Relaxed structures from a DFT study of Hg on Ge's site in GeO2 (P42/mnm)

They can include metastable forms and reference structures, such as a clean host or a free molecule. Learned potentials proposed many of the starting structures, and made any amorphous part.

A periodic cell (Ge47HgO96, net moment 2 μB), relaxed in HSE06:
144
Lattice="0 8.8155 8.5845 8.8155 0 -8.5845 0 8.8155 -8.5845" pbc="T T T"
O 7.452 7.453 -14.291
O 7.966 5.268 -12.876
Ge 6.614 6.615 -12.865
O 5.267 7.966 -12.876
O 7.958 9.673 -12.829
Ge 8.811 4.41 -11.448
O 7.463 7.463 -11.43
Ge 4.409 8.812 -11.448
O 5.755 10.167 -11.44
O 7.463 11.876 -11.44
O 7.957 5.256 -10.01
Ge 6.609 6.61 -10.01
O 5.255 7.958 -10.01
O 3.56 9.674 -10.024
O 7.959 9.672 -10.001
Ge 6.606 11.025 -10.012
O 5.261 12.369 -10.021
O 7.956 14.071 -10.024
O 7.48 3.03 -8.584
Ge 4.407 4.408 -8.584
O 5.753 5.754 -8.584
O 3.03 7.481 -8.584
O 7.462 7.462 -8.584
Ge 4.401 8.82 -8.584
O 5.753 10.169 -8.584
O 7.461 11.878 -8.584
Ge 8.811 13.23 -8.584
O 5.257 3.558 -7.156
O 3.558 5.258 -7.156
O 7.957 5.256 -7.158
Ge 6.609 6.61 -7.158
O 5.255 7.958 -7.158
O 7.959 9.672 -7.167
Ge 6.606 11.025 -7.156
Ge 6.591 2.225 -7.135
Ge 2.224 6.591 -7.135
O 3.56 9.674 -7.144
Ge 2.238 11.054 -7.128
O 5.261 12.369 -7.147
O 7.956 14.071 -7.144
Ge 6.577 15.393 -7.128
O 7.909 0.907 -6.96
O 0.906 7.909 -6.96
O 5.726 1.375 -5.703
O 3.059 3.06 -5.726
O 7.441 3.089 -5.703
Ge 4.407 4.408 -5.714
Ge 8.811 4.41 -5.72
O 1.374 5.727 -5.703
O 5.756 5.756 -5.726
O 3.088 7.441 -5.703
O 7.463 7.463 -5.738
Ge 4.409 8.812 -5.72
O 1.362 10.178 -5.706
O 5.755 10.167 -5.728
O 3.067 11.883 -5.706
O 7.463 11.876 -5.728
Ge 4.407 13.223 -5.721
O 5.747 14.563 -5.706
Ge -0.001 8.816 -5.642
Ge 6.605 2.211 -4.281
O 5.258 3.557 -4.288
O 3.556 5.259 -4.288
O 7.966 5.268 -4.292
Ge 2.21 6.605 -4.281
Ge 6.614 6.615 -4.303
O 5.267 7.966 -4.292
O 3.548 9.665 -4.291
O 7.958 9.673 -4.339
Ge 2.2 11.017 -4.281
Ge 6.605 11.026 -4.303
O 0.849 12.364 -4.291
O 5.258 12.372 -4.296
O 3.556 14.075 -4.296
O 0.856 7.959 -4.244
O 3.067 3.068 -2.877
Ge 4.407 4.408 -2.862
O 5.747 5.748 -2.877
O 1.351 5.756 -2.855
O 3.059 7.464 -2.855
O 7.452 7.453 -2.877
Ge 4.405 8.819 -2.863
O 5.726 10.19 -2.88
O 3.059 11.875 -2.858
O 7.441 11.905 -2.88
Ge 0.003 13.221 -2.863
Ge 4.407 13.223 -2.869
O 1.374 14.542 -2.881
O 5.756 14.572 -2.858
O 3.088 16.257 -2.881
Ge 0 8.816 -2.828
O 1.352 10.168 -2.846
O 7.909 9.722 -1.624
O 0.906 16.725 -1.624
Ge 2.237 2.238 -1.455
Ge 6.577 6.578 -1.455
O 0.858 3.56 -1.439
O 3.553 5.262 -1.436
Ge 2.208 6.607 -1.427
O 0.855 7.96 -1.417
O 5.255 7.957 -1.439
O 3.56 9.674 -1.425
Ge 2.206 11.022 -1.426
Ge 6.591 11.04 -1.448
O 0.857 12.376 -1.425
O 5.257 12.374 -1.428
O 3.557 14.073 -1.428
Ge 2.224 15.407 -1.448
Hg 0 0 0
O 1.448 1.449 0.001
O 3.086 3.087 0.001
Ge 0.003 4.402 0.001
Ge 4.407 4.408 0.001
O 5.729 5.729 0.001
O 1.353 5.754 0.001
O 7.366 7.367 0.001
O 3.061 7.462 0.001
Ge 0 8.816 0
Ge 4.414 8.812 0.001
O 1.353 10.169 0.001
O 5.785 10.151 0.001
O 3.061 11.878 0.001
O 1.335 14.601 0
O 0.858 3.56 1.44
O 3.553 5.262 1.437
Ge 2.208 6.607 1.429
O 0.855 7.96 1.418
O 5.255 7.957 1.44
O 3.56 9.674 1.426
Ge 2.206 11.022 1.427
O 0.857 12.376 1.426
Ge 0 8.816 2.829
O 1.352 10.168 2.847
O 1.351 5.756 2.856
O 3.059 7.464 2.856
Ge 4.405 8.819 2.864
Ge 0.003 13.221 2.864
O 0.856 7.959 4.245
Ge 2.21 6.605 4.282
O 3.548 9.665 4.292
Ge 2.2 11.017 4.282
O 0.849 12.364 4.292
Ge 0 8.816 5.643
O 1.362 10.178 5.707

A periodic cell (Ge47HgO96, charge -1, net moment 1 μB), relaxed in HSE06:
144
Lattice="0 8.8155 8.5845 8.8155 0 -8.5845 0 8.8155 -8.5845" pbc="T T T"
O 7.447 7.448 -14.298
O 7.966 5.268 -12.877
Ge 6.617 6.618 -12.874
O 5.267 7.967 -12.877
O 7.96 9.671 -12.834
Ge 8.808 4.414 -11.447
O 7.463 7.464 -11.433
Ge 4.412 8.809 -11.447
O 5.762 10.16 -11.444
O 7.47 11.868 -11.444
O 7.953 5.262 -10.009
Ge 6.608 6.609 -10.012
O 5.261 7.954 -10.009
O 3.579 9.676 -10.028
O 7.959 9.671 -10.003
Ge 6.603 11.027 -10.015
O 5.268 12.363 -10.037
O 7.954 14.051 -10.028
O 7.478 3.036 -8.584
Ge 4.407 4.408 -8.583
O 5.753 5.754 -8.583
O 3.035 7.479 -8.583
O 7.462 7.463 -8.583
Ge 4.399 8.82 -8.583
O 5.758 10.167 -8.583
O 7.463 11.873 -8.583
Ge 8.811 13.231 -8.583
O 5.258 3.557 -7.155
O 3.556 5.259 -7.155
O 7.953 5.262 -7.158
Ge 6.608 6.609 -7.155
O 5.261 7.954 -7.158
O 7.959 9.671 -7.164
Ge 6.603 11.027 -7.152
Ge 6.603 2.212 -7.133
Ge 2.211 6.604 -7.133
O 3.579 9.676 -7.139
Ge 2.252 11.068 -7.146
O 5.268 12.363 -7.13
O 7.954 14.051 -7.139
Ge 6.562 15.379 -7.146
O 7.901 0.914 -6.952
O 0.913 7.902 -6.952
O 5.715 1.38 -5.7
O 3.057 3.058 -5.721
O 7.434 3.1 -5.7
Ge 4.407 4.408 -5.716
Ge 8.808 4.414 -5.72
O 1.379 5.716 -5.7
O 5.757 5.758 -5.721
O 3.099 7.435 -5.7
O 7.463 7.464 -5.734
Ge -0.001 8.816 -5.662
Ge 4.412 8.809 -5.72
O 1.367 10.184 -5.714
O 5.762 10.161 -5.723
O 3.069 11.885 -5.707
O 7.47 11.868 -5.723
Ge 4.407 13.223 -5.719
O 5.745 14.562 -5.707
Ge 6.607 2.208 -4.284
O 5.258 3.557 -4.289
O 3.556 5.259 -4.289
O 7.966 5.268 -4.29
Ge 2.207 6.608 -4.284
Ge 6.617 6.618 -4.293
O 5.267 7.967 -4.29
O 3.547 9.664 -4.293
O 7.959 9.671 -4.333
Ge 2.197 11.013 -4.289
Ge 6.607 11.023 -4.299
O 0.848 12.363 -4.293
O 5.258 12.372 -4.293
O 3.556 14.075 -4.293
O 0.854 7.961 -4.249
O 3.069 3.07 -2.875
Ge 4.407 4.408 -2.863
O 5.745 5.746 -2.875
O 1.344 5.763 -2.86
O 7.447 7.448 -2.869
O 3.052 7.471 -2.86
Ge 4.401 8.822 -2.863
Ge 8.815 8.816 -2.921
O 5.715 10.196 -2.883
O 3.057 11.874 -2.862
O 7.434 11.915 -2.883
Ge 0.006 13.218 -2.863
Ge 4.407 13.223 -2.866
O 1.379 14.532 -2.883
O 5.757 14.573 -2.862
O 3.099 16.251 -2.883
Ge -0.001 8.816 -2.834
O 1.351 10.168 -2.849
O 7.901 9.73 -1.631
O 0.913 16.717 -1.631
O 3.546 5.269 -1.453
Ge 2.252 2.253 -1.437
O 0.86 3.58 -1.444
Ge 2.211 6.604 -1.43
Ge 6.562 6.563 -1.437
O 0.854 7.96 -1.418
O 5.235 7.955 -1.444
O 3.553 9.677 -1.424
Ge 2.206 11.022 -1.427
Ge 6.603 11.028 -1.449
O 0.861 12.37 -1.424
O 5.258 12.372 -1.427
O 3.556 14.075 -1.427
Ge 2.211 15.419 -1.449
Hg -0.001 0 0.001
O 1.517 1.518 0.001
O 3.133 3.134 0.001
Ge 0.003 4.4 0.001
Ge 4.407 4.408 0.001
O 5.681 5.682 0.001
O 1.351 5.759 0.001
O 7.296 7.297 0.001
O 3.056 7.464 0.001
Ge -0.001 8.816 0.001
Ge 4.414 8.812 0.001
O 1.352 10.168 0.001
O 5.779 10.153 0.001
O 3.061 11.877 0.001
O 1.336 14.595 0.001
O 0.86 3.58 1.446
Ge 2.211 6.604 1.432
O 0.854 7.96 1.42
O 5.235 7.955 1.446
O 3.553 9.677 1.426
Ge 2.205 11.022 1.429
O 0.861 12.37 1.426
O 3.546 5.269 1.455
Ge -0.001 8.816 2.836
O 1.344 5.763 2.862
O 3.052 7.471 2.862
Ge 4.401 8.822 2.865
O 1.351 10.168 2.851
Ge 0.006 13.218 2.865
Ge 2.207 6.608 4.286
O 0.854 7.961 4.251
O 3.547 9.664 4.295
Ge 2.197 11.013 4.291
O 0.848 12.363 4.295
O 1.367 10.184 5.716

A periodic cell (Ge47HgO96, charge -2), relaxed in HSE06:
144
Lattice="0 8.8155 8.5845 8.8155 0 -8.5845 0 8.8155 -8.5845" pbc="T T T"
O 7.441 7.442 -14.294
O 7.974 5.277 -12.881
Ge 6.617 6.618 -12.876
O 5.277 7.974 -12.881
Ge 6.61 11.021 -12.866
O 7.96 9.671 -12.817
Ge 8.803 4.412 -11.449
O 7.462 7.462 -11.43
Ge 4.411 8.803 -11.449
O 5.759 10.162 -11.439
O 7.469 11.873 -11.439
O 7.955 5.266 -10.008
Ge 6.609 6.609 -10.012
O 5.265 7.955 -10.007
O 3.578 9.671 -10.03
O 7.96 9.671 -10
Ge 6.603 11.028 -10.013
O 5.268 12.363 -10.034
O 7.96 14.053 -10.03
O 7.476 3.038 -8.584
Ge 4.408 4.408 -8.584
Ge 8.811 4.391 -8.584
O 5.756 5.756 -8.584
O 3.037 7.476 -8.584
O 7.464 7.464 -8.584
Ge 4.391 8.812 -8.584
O 5.756 10.167 -8.584
O 7.464 11.875 -8.584
O 5.259 3.556 -7.156
O 3.556 5.26 -7.156
O 7.955 5.266 -7.16
Ge 6.609 6.609 -7.156
O 5.265 7.955 -7.16
O 7.96 9.671 -7.168
Ge 6.603 11.028 -7.155
Ge 6.619 2.197 -7.121
Ge 2.197 6.619 -7.121
O 3.578 9.671 -7.138
Ge 2.244 11.06 -7.145
O 5.268 12.363 -7.134
O 7.96 14.053 -7.138
Ge 6.571 15.387 -7.146
O 7.87 0.946 -6.865
O 0.946 7.87 -6.864
O 5.679 1.405 -5.683
O 3.057 3.057 -5.719
O 7.411 3.137 -5.683
Ge 4.408 4.408 -5.717
Ge 8.803 4.412 -5.719
O 1.405 5.679 -5.683
O 5.758 5.759 -5.719
O 3.137 7.411 -5.683
O 7.462 7.462 -5.738
Ge 0 8.816 -5.675
Ge 4.411 8.803 -5.719
O 1.374 10.19 -5.71
O 5.759 10.162 -5.729
O 3.07 11.886 -5.712
O 7.469 11.873 -5.729
Ge 4.408 13.223 -5.721
O 5.745 14.561 -5.712
O 7.96 9.671 -4.351
O 5.256 3.559 -4.282
O 3.559 5.257 -4.282
O 7.974 5.277 -4.287
Ge 2.205 6.611 -4.282
Ge 6.617 6.618 -4.292
O 5.277 7.974 -4.287
O 3.539 9.658 -4.297
Ge 2.198 11.014 -4.292
Ge 6.61 11.021 -4.302
O 0.842 12.355 -4.297
O 5.256 12.375 -4.301
O 3.559 14.072 -4.301
O 0.855 7.961 -4.232
O 3.07 3.071 -2.871
Ge 4.408 4.408 -2.863
O 5.745 5.745 -2.871
O 1.347 5.759 -2.855
O 7.441 7.442 -2.874
O 3.057 7.469 -2.855
Ge 4.404 8.829 -2.865
O 5.679 10.22 -2.901
O 3.057 11.873 -2.864
O 7.411 11.952 -2.901
Ge 0.013 13.22 -2.865
Ge 4.408 13.223 -2.866
O 1.405 14.494 -2.901
O 5.758 14.574 -2.864
O 3.137 16.226 -2.901
Ge 0 8.816 -2.835
O 1.354 10.17 -2.846
O 7.87 9.761 -1.719
O 0.946 16.686 -1.719
Ge 6.619 11.013 -1.463
Ge 2.197 15.434 -1.463
Ge 2.244 2.245 -1.438
O 0.855 3.578 -1.446
O 3.547 5.268 -1.45
Ge 2.212 6.604 -1.429
Ge 6.571 6.572 -1.438
O 0.855 7.961 -1.416
O 5.237 7.961 -1.446
O 3.55 9.676 -1.423
Ge 2.206 11.022 -1.428
O 0.861 12.366 -1.423
O 5.259 12.372 -1.427
O 3.556 14.075 -1.427
Hg 0.001 -0.001 0
O 1.511 1.512 0.001
O 3.13 3.131 0
Ge 4.408 4.408 0
O 5.685 5.685 0
O 1.351 5.756 0.001
O 7.304 7.304 0.001
O 3.06 7.465 0.001
Ge 0 8.816 0
Ge 4.425 8.82 0.001
O 1.351 10.167 0.001
O 5.778 10.155 0
O 3.059 11.875 0.001
Ge 0.004 13.24 0
O 1.34 14.594 0
O 0.855 3.578 1.447
Ge 2.212 6.604 1.43
O 0.855 7.96 1.416
O 5.237 7.961 1.447
O 3.55 9.676 1.424
Ge 2.206 11.022 1.429
O 0.861 12.366 1.424
O 3.547 5.268 1.451
Ge 0 8.816 2.836
O 1.354 10.17 2.847
O 1.347 5.759 2.856
O 3.057 7.469 2.856
Ge 4.404 8.829 2.866
Ge 0.013 13.22 2.866
O 0.855 7.961 4.233
Ge 2.205 6.611 4.283
O 3.539 9.658 4.298
Ge 2.198 11.014 4.293
O 0.842 12.355 4.298
Ge 0 8.816 5.676
O 1.374 10.19 5.711

A periodic cell (Ge47HgO96, net moment 2 μB), relaxed in DD-r2SCAN (24.9% exact exchange):
144
Lattice="0 8.7384 8.5328 8.7384 0 -8.5328 0 8.7384 -8.5328" pbc="T T T"
O 7.391 7.391 -14.205
O 7.894 5.224 -12.798
Ge 6.556 6.557 -12.788
O 5.224 7.894 -12.798
O 7.886 9.591 -12.752
Ge 8.734 4.372 -11.379
O 7.4 7.401 -11.362
Ge 4.371 8.735 -11.379
O 5.702 10.076 -11.371
O 7.401 11.774 -11.371
Ge 6.551 6.552 -9.95
O 3.526 9.592 -9.964
Ge 6.549 10.928 -9.952
O 5.218 12.259 -9.961
O 7.884 13.951 -9.964
O 7.885 5.212 -9.949
O 5.212 7.885 -9.949
O 7.887 9.59 -9.942
O 7.418 3.006 -8.533
Ge 4.369 4.369 -8.533
O 5.7 5.701 -8.533
O 3.005 7.418 -8.533
O 7.399 7.4 -8.533
Ge 4.363 8.743 -8.533
O 5.7 10.078 -8.533
O 7.399 11.776 -8.533
Ge 8.734 13.114 -8.533
Ge 6.533 2.206 -7.093
O 5.214 3.525 -7.113
O 3.524 5.214 -7.113
O 7.885 5.212 -7.116
Ge 2.205 6.533 -7.093
Ge 6.551 6.552 -7.115
O 5.212 7.885 -7.116
O 3.526 9.592 -7.101
O 7.887 9.59 -7.124
Ge 6.549 10.928 -7.113
Ge 2.218 10.957 -7.086
O 5.218 12.259 -7.104
O 7.884 13.951 -7.101
Ge 6.52 15.259 -7.086
O 7.837 0.901 -6.918
O 0.9 7.838 -6.918
O 5.674 1.36 -5.669
O 3.035 3.035 -5.692
O 7.378 3.065 -5.669
Ge 4.369 4.369 -5.68
Ge 8.734 4.372 -5.686
O 1.359 5.674 -5.669
O 5.703 5.703 -5.692
O 3.064 7.379 -5.669
O 7.4 7.401 -5.703
Ge 4.371 8.735 -5.686
O 1.347 10.086 -5.672
O 5.702 10.076 -5.694
O 3.043 11.782 -5.672
O 7.401 11.774 -5.694
Ge 4.369 13.108 -5.687
O 5.695 14.434 -5.672
Ge 0 8.739 -5.608
Ge 6.547 2.191 -4.256
O 5.215 3.523 -4.262
O 3.523 5.216 -4.262
O 7.894 5.224 -4.267
Ge 2.19 6.548 -4.256
Ge 6.556 6.557 -4.277
O 5.224 7.894 -4.267
O 3.514 9.583 -4.266
O 7.886 9.591 -4.313
Ge 2.181 10.92 -4.255
Ge 6.547 10.929 -4.277
O 0.844 12.253 -4.266
O 5.215 12.262 -4.27
O 3.523 13.954 -4.27
O 0.852 7.886 -4.219
O 3.043 3.043 -2.86
O 5.695 5.696 -2.86
O 7.391 7.391 -2.86
O 5.674 10.098 -2.863
O 7.378 11.803 -2.863
Ge 4.369 13.108 -2.853
O 1.359 14.412 -2.863
O 3.064 16.117 -2.863
Ge 4.369 4.369 -2.845
O 1.337 5.703 -2.838
O 3.035 7.402 -2.838
Ge 0 8.739 -2.812
Ge 4.366 8.742 -2.846
O 1.337 10.076 -2.829
O 3.035 11.774 -2.841
Ge 0.003 13.105 -2.846
O 5.703 14.442 -2.841
O 7.837 9.639 -1.614
O 0.9 16.576 -1.614
Ge 2.218 2.218 -1.447
O 0.853 3.527 -1.431
O 3.52 5.219 -1.428
Ge 2.189 6.549 -1.419
Ge 6.52 6.52 -1.447
O 0.851 7.887 -1.409
O 5.212 7.885 -1.431
O 3.526 9.592 -1.417
Ge 2.186 10.925 -1.417
Ge 6.533 10.944 -1.44
O 0.853 12.265 -1.417
O 5.214 12.263 -1.419
O 3.524 13.952 -1.419
Ge 2.205 15.271 -1.44
Hg 0 0 0
O 1.434 1.434 0
O 3.062 3.062 0
Ge 0.004 4.363 0
Ge 4.369 4.369 0
O 1.339 5.701 0
O 5.676 5.677 0
O 7.304 7.304 0
O 3.037 7.399 0
Ge 0 8.739 0
Ge 4.375 8.734 0
O 1.338 10.077 0
O 5.733 10.059 0
O 3.037 11.776 0
O 1.32 14.471 0
O 0.853 3.526 1.431
O 3.52 5.219 1.428
Ge 2.189 6.549 1.42
O 0.851 7.887 1.409
O 5.212 7.885 1.431
O 3.526 9.592 1.417
Ge 2.186 10.925 1.418
O 0.853 12.265 1.417
O 1.337 5.703 2.839
O 3.035 7.402 2.839
Ge 0 8.739 2.812
Ge 4.366 8.742 2.847
O 1.337 10.076 2.829
Ge 0.003 13.105 2.847
O 0.852 7.886 4.22
Ge 2.19 6.548 4.256
O 3.514 9.583 4.266
Ge 2.181 10.92 4.256
O 0.844 12.253 4.266
Ge 0 8.739 5.608
O 1.347 10.086 5.672

A periodic cell (Ge47HgO96, charge -1, net moment 1 μB), relaxed in DD-r2SCAN (24.9% exact exchange):
144
Lattice="0 8.7384 8.5328 8.7384 0 -8.5328 0 8.7384 -8.5328" pbc="T T T"
O 7.385 7.386 -14.211
O 7.894 5.225 -12.8
Ge 6.559 6.56 -12.796
O 5.224 7.895 -12.8
O 7.887 9.589 -12.757
Ge 8.732 4.375 -11.378
O 7.4 7.401 -11.364
Ge 4.374 8.733 -11.378
O 5.709 10.069 -11.375
O 7.407 11.767 -11.375
Ge 6.551 6.552 -9.951
O 3.546 9.595 -9.968
Ge 6.546 10.93 -9.954
O 5.224 12.252 -9.976
O 7.881 13.931 -9.968
O 7.881 5.218 -9.948
O 5.217 7.882 -9.948
O 7.887 9.589 -9.943
O 7.415 3.012 -8.532
Ge 4.368 4.369 -8.532
O 5.7 5.701 -8.532
O 3.011 7.416 -8.532
O 7.4 7.401 -8.532
Ge 4.36 8.744 -8.532
O 5.705 10.076 -8.532
O 7.401 11.771 -8.532
Ge 8.733 13.116 -8.532
Ge 6.544 2.194 -7.09
O 5.215 3.523 -7.112
O 3.522 5.216 -7.112
O 7.881 5.218 -7.116
Ge 2.193 6.545 -7.09
Ge 6.551 6.552 -7.112
O 5.217 7.882 -7.116
O 3.545 9.595 -7.095
O 7.887 9.589 -7.121
Ge 6.546 10.93 -7.109
Ge 2.231 10.97 -7.102
O 5.224 12.252 -7.087
O 7.881 13.931 -7.095
Ge 6.506 15.245 -7.102
O 7.829 0.909 -6.908
O 0.908 7.829 -6.908
O 5.662 1.366 -5.665
O 3.033 3.034 -5.687
O 7.372 3.076 -5.665
Ge 4.368 4.369 -5.681
Ge 8.732 4.375 -5.685
O 1.365 5.663 -5.665
O 5.704 5.705 -5.687
O 3.075 7.373 -5.665
O 7.4 7.401 -5.699
Ge 4.374 8.733 -5.685
O 1.352 10.091 -5.679
O 5.709 10.069 -5.688
O 3.044 11.784 -5.673
O 7.407 11.767 -5.688
Ge 4.368 13.108 -5.685
O 5.693 14.432 -5.673
Ge -0.001 8.738 -5.628
Ge 6.55 2.188 -4.258
O 5.215 3.523 -4.263
O 3.522 5.216 -4.263
O 7.894 5.225 -4.264
Ge 2.187 6.55 -4.258
Ge 6.559 6.56 -4.267
O 5.224 7.895 -4.264
O 3.513 9.582 -4.267
O 7.887 9.589 -4.307
Ge 2.178 10.917 -4.263
Ge 6.549 10.927 -4.273
O 0.843 12.252 -4.267
O 5.215 12.262 -4.268
O 3.522 13.954 -4.268
O 0.85 7.888 -4.224
O 3.044 3.045 -2.858
O 5.693 5.694 -2.858
O 7.385 7.386 -2.852
Ge 8.737 8.739 -2.902
O 5.662 10.105 -2.866
O 7.372 11.815 -2.866
O 1.365 14.402 -2.866
O 3.075 16.111 -2.866
Ge 4.369 4.369 -2.846
O 1.33 5.71 -2.842
O 3.028 7.408 -2.842
Ge -0.001 8.739 -2.818
Ge 4.363 8.745 -2.846
O 1.337 10.076 -2.831
O 3.033 11.772 -2.844
Ge 0.005 13.102 -2.846
Ge 4.368 13.108 -2.85
O 5.704 14.443 -2.844
O 7.828 9.648 -1.623
O 0.908 16.568 -1.622
Ge 2.231 2.232 -1.429
O 0.855 3.546 -1.436
O 3.513 5.225 -1.444
Ge 2.19 6.548 -1.421
Ge 6.506 6.507 -1.429
O 0.849 7.888 -1.41
O 5.191 7.883 -1.436
O 3.52 9.595 -1.415
Ge 2.186 10.926 -1.418
Ge 6.544 10.933 -1.441
O 0.856 12.259 -1.415
O 5.214 12.262 -1.418
O 3.522 13.954 -1.418
Ge 2.193 15.283 -1.441
Hg -0.001 0 0.001
O 1.504 1.505 0.001
O 3.106 3.107 0.001
Ge 0.004 4.361 0.001
Ge 4.368 4.369 0.001
O 5.63 5.631 0.001
O 1.336 5.706 0.001
O 7.233 7.234 0.001
O 3.032 7.402 0.001
Ge -0.001 8.739 0.001
Ge 4.377 8.734 0.001
O 1.337 10.076 0.001
O 5.726 10.061 0.001
O 3.036 11.776 0.001
O 1.322 14.466 0.001
O 0.855 3.547 1.438
O 3.513 5.225 1.446
Ge 2.19 6.548 1.423
O 0.849 7.888 1.412
O 5.191 7.882 1.438
O 3.52 9.595 1.417
Ge 2.186 10.926 1.42
O 0.856 12.259 1.417
O 1.33 5.71 2.844
O 3.028 7.408 2.844
Ge -0.001 8.739 2.82
Ge 4.363 8.745 2.848
O 1.337 10.076 2.833
Ge 0.005 13.102 2.848
O 0.85 7.888 4.226
Ge 2.187 6.551 4.26
O 3.513 9.583 4.269
Ge 2.178 10.917 4.265
O 0.843 12.252 4.269
O 1.352 10.091 5.681

A periodic cell (Ge47HgO96, charge -2), relaxed in DD-r2SCAN (24.9% exact exchange):
144
Lattice="0 8.7384 8.5328 8.7384 0 -8.5328 0 8.7384 -8.5328" pbc="T T T"
O 7.379 7.38 -14.207
O 7.901 5.233 -12.804
Ge 6.559 6.56 -12.799
O 5.233 7.902 -12.804
Ge 6.552 10.924 -12.789
O 7.888 9.589 -12.739
Ge 8.726 4.374 -11.381
O 7.399 7.399 -11.361
Ge 4.373 8.726 -11.381
O 5.705 10.071 -11.37
O 7.405 11.771 -11.37
Ge 6.551 6.551 -9.952
O 3.544 9.589 -9.97
Ge 6.546 10.93 -9.953
O 5.224 12.253 -9.973
O 7.887 13.933 -9.97
O 7.883 5.222 -9.947
O 5.222 7.883 -9.947
O 7.888 9.589 -9.94
O 7.412 3.014 -8.532
Ge 4.369 4.369 -8.532
Ge 8.735 4.352 -8.532
O 5.703 5.703 -8.532
O 3.013 7.413 -8.532
O 7.401 7.402 -8.532
Ge 4.352 8.736 -8.532
O 5.703 10.075 -8.532
O 7.401 11.774 -8.532
Ge 6.557 2.181 -7.078
O 5.215 3.523 -7.113
O 3.523 5.216 -7.113
O 7.883 5.222 -7.118
Ge 2.181 6.558 -7.078
Ge 6.551 6.551 -7.113
O 5.222 7.883 -7.118
O 3.544 9.589 -7.095
O 7.888 9.589 -7.125
Ge 6.546 10.93 -7.112
Ge 2.222 10.961 -7.102
O 5.224 12.253 -7.092
O 7.887 13.933 -7.095
Ge 6.515 15.254 -7.102
O 7.796 0.942 -6.818
O 0.941 7.797 -6.818
O 3.033 3.033 -5.685
Ge 4.369 4.369 -5.682
Ge 8.726 4.374 -5.684
O 5.705 5.705 -5.685
O 7.399 7.399 -5.703
Ge 4.373 8.726 -5.684
O 1.358 10.097 -5.674
O 5.705 10.071 -5.694
O 3.045 11.784 -5.678
O 7.405 11.771 -5.694
Ge 4.369 13.108 -5.687
O 5.693 14.431 -5.678
O 5.625 1.391 -5.648
O 7.347 3.113 -5.648
O 1.39 5.625 -5.648
O 3.113 7.348 -5.648
Ge -0.001 8.739 -5.641
O 5.212 3.526 -4.256
O 3.525 5.213 -4.256
O 7.901 5.233 -4.261
Ge 2.185 6.553 -4.257
Ge 6.559 6.56 -4.266
O 5.233 7.902 -4.261
O 3.505 9.575 -4.271
O 7.888 9.589 -4.325
Ge 2.178 10.917 -4.266
Ge 6.552 10.924 -4.275
O 0.836 12.244 -4.271
O 5.212 12.264 -4.276
O 3.525 13.951 -4.276
O 0.85 7.888 -4.207
O 3.045 3.045 -2.854
O 5.693 5.693 -2.854
O 7.379 7.38 -2.858
O 5.625 10.129 -2.884
O 7.347 11.852 -2.884
Ge 4.369 13.108 -2.85
O 1.39 14.364 -2.884
O 3.113 16.086 -2.884
Ge 4.369 4.369 -2.845
O 1.332 5.706 -2.838
O 3.032 7.406 -2.838
Ge 0 8.738 -2.818
Ge 4.365 8.751 -2.848
O 1.339 10.078 -2.829
O 3.033 11.772 -2.847
Ge 0.012 13.103 -2.848
O 5.705 14.444 -2.847
O 7.796 9.68 -1.714
O 0.941 16.535 -1.714
Ge 6.557 10.919 -1.454
Ge 2.181 15.296 -1.454
Ge 2.222 2.223 -1.43
O 0.85 3.544 -1.438
O 3.514 5.224 -1.44
Ge 2.191 6.547 -1.42
Ge 6.515 6.516 -1.43
O 0.85 7.888 -1.407
O 5.194 7.888 -1.438
O 3.516 9.594 -1.414
Ge 2.187 10.926 -1.419
O 0.855 12.255 -1.414
O 5.215 12.261 -1.419
O 3.523 13.954 -1.419
Hg 0 -0.001 0
O 1.496 1.497 0
O 3.103 3.103 0
Ge 4.369 4.369 0
O 5.634 5.635 0
O 1.336 5.703 0
O 7.241 7.242 0
O 3.035 7.402 0
Ge 0 8.738 0
Ge 4.386 8.741 0
O 1.336 10.075 0
O 5.724 10.064 0
O 3.035 11.774 0
Ge 0.002 13.125 0
O 1.325 14.463 0
O 0.85 3.544 1.438
O 3.514 5.224 1.441
Ge 2.191 6.547 1.421
O 0.85 7.888 1.408
O 5.194 7.888 1.438
O 3.516 9.594 1.415
Ge 2.187 10.926 1.42
O 0.855 12.255 1.415
O 1.332 5.706 2.838
O 3.032 7.406 2.838
Ge 0 8.738 2.819
Ge 4.365 8.751 2.848
O 1.339 10.078 2.829
Ge 0.012 13.103 2.848
O 0.85 7.888 4.207
Ge 2.185 6.553 4.257
O 3.505 9.575 4.272
Ge 2.178 10.917 4.267
O 0.836 12.244 4.272
Ge -0.001 8.739 5.642
O 1.358 10.097 5.675
